Simulation summary

orthorhombic CoIrGeSi (Pmm2, #25)
functional: MS2
remark: doubtful: it includes the strain energy of another functional's geometry
E_f: -0.21 eV per atom

HfNbTi2O8 (Pmmm)
functional: revTPSS
remark: doubtful: it includes the strain energy of another functional's geometry
E_f: -2.97 eV per atom

trigonal Hg3Zn2CdS3Se3 (P31m, #157)
functional: r2SCAN
E_f: -0.54 eV per atom

orthorhombic Cd2InN (Cmcm, #63)
functional: PBE
E_f: 0.44 eV per atom

rhombohedral ZnGeS3 (R3m, #160)
functional: PET-OMat-S (machine-learned potential)
remark: doubtful: it includes the strain energy of another functional's geometry
E_f: -0.24 eV per atom

orthorhombic Hf2SiN4 (Imma, #74)
functional: PBE
remark: doubtful: it includes the strain energy of another functional's geometry
E_f: -1.16 eV per atom

rhombohedral Li2TaNbO6 (R3, #146), R3 order with 40% unlike pairs
functional: PBEsol
remark: doubtful: it includes the strain energy of another functional's geometry
E_f: -2.60 eV per atom

TiZrCN (R3m)
functional: rev-vdW-DF2
remark: doubtful: it includes the strain energy of another functional's geometry
E_f: -1.47 eV per atom